DFT results

Nb(110) with 0.8 Cl/nm² on the terrace, etch step *NbCl3 + *Cl → NbCl4(g) (the Nb is an adatom, and takes Cl from the terrace), 1.23 nm² surface cell | r2SCAN+rVV10 | r(Nb-Cl) at the TS, bond formed: 3.32 Å | length of the shortest of 3 scissile Nb-Cl bonds in the transition-state geometry: 2.58 Å | length of the longest of 3 scissile Nb-Cl bonds in the transition-state geometry: 4.11 Å | lower limit of the imaginary vibrational frequency at the transition state: 41 cm⁻¹